Compound	Space group	Case	Method	Remark	Result
SbSe2	C2/m	+3% biaxial strain in the (001) plane	PET-OMat-S+D3(BJ) (machine-learned potential)	-	elastic strain energy 7.572 meV/atom; ⟨σ∥⟩ (tension positive) 1.384 GPa
AgZn2GaO4	I-42m	P = 4 GPa	PBEsol	-	DOS near EF (about ±0.2 eV) 0.197 states/eV per atom
C8O4Te2	Pnnm	(001)-plane biaxial strain: +1%	rVV10	-	computed direct band gap 0.630 eV
AlB4N2P3	R3m	-	vdW-DF	doubtful: it includes the strain energy of another functional's geometry	heat of formation -0.27 eV atom⁻¹
C16H48Ge4Al2P2	P-1	-	r2SCAN+D3(BJ)	-	heat of formation -0.20 eV atom⁻¹
HfAuCu4	F-43m	-	rev-vdW-DF2	doubtful: it includes the strain energy of another functional's geometry	heat of formation -0.27 eV atom⁻¹
PbHgSeTe	P4mm	-	rSCAN	doubtful: it includes the strain energy of another functional's geometry	heat of formation -0.29 eV atom⁻¹
Zr2RhNiCu2In2	P-4m2	-	PET-OMat-S (machine-learned potential)	-	heat of formation -0.40 eV atom⁻¹